Computed values

According to transition-state theory on RPBE//r²SCAN+rVV10, the reaction SiH4(g) → SiH3* + H* (dissociative adsorption) at two top atoms that surface each other across a trough (bare Si and bare Si) on otherwise H-covered Si(110) (1.25 nm² cell) (remark: r2SCAN+rVV10 missed its lab check on barriers; a barrierless path may exist) has a log10 r (r in s⁻¹ per free site), from the gas phase at 1 Torr and 400 °C of 0.7, a log10 r (r in s⁻¹ per free site), from the gas phase at 1 Torr and 600 °C of 1.5, a log10 r (r in s⁻¹ per free site), from the gas phase at 1 Torr and 800 °C of 2.0 and a log10 r (r in s⁻¹ per free site), from the gas phase at 1 Torr and 1000 °C of 2.4. At the transition-state theory on rev-vdW-DF2//r²SCAN+rVV10 level, the etch step (*O)2SiF2 + Cl2(g) → (*O)SiClF2 + *OCl (Cl2 breaking the Si-O back bond) on hydroxylated (0001) surface of α-quartz SiO2 with 9.7 geminal Si-OH groups per nm² (1.44 nm² cell) (remark: r2SCAN+rVV10 missed its lab check on barriers; a lower path may exist) shows a log₁₀ of the barrier-crossing rate (s⁻¹ per free site) from the gas phase at 25 °C and 1 Torr of -36.8, a log₁₀ of the barrier-crossing rate (s⁻¹ per free site) from the gas phase at 250 °C and 1 Torr of -20.3, a log₁₀ of the barrier-crossing rate (s⁻¹ per free site) from the gas phase at 600 °C and 1 Torr of -11.3, a log10(k/s⁻¹) for barrier crossing from the adsorbed state at 25 °C of -32.0, a log10(k/s⁻¹) for barrier crossing from the adsorbed state at 250 °C of -13.5 and a log10(k/s⁻¹) for barrier crossing from the adsorbed state at 600 °C of -3.6.